At the HSE06 level, an antimony-for-tin substitution in cubic BaSnO3 (remark: further charges may be stable) shows a transition level above valence band (+1/0) of 2.51 eV and a transition level below conduction band (+1/0) of 0.00 eV.